Calculated properties

| Formula | Case | Functional | Remark | sum of the two in-plane components of the infrared intensity per cell [km/mol] |
|---|---|---|---|---|
| (101) surface of α-cristobalite SiO2 with 4.9 Q³ silanols/nm² | band of the O-H stretch of weakly hydrogen-bonded OH bonded to Si (the higher in wavenumber of 2 such; 3 modes per cell) at the reacting site before the step O-H* + HfI4 → O-HfI3* + HI, cell area 1.6 nm² | PBEsol | not checked against measurements; rough, from few k-points | 1200 |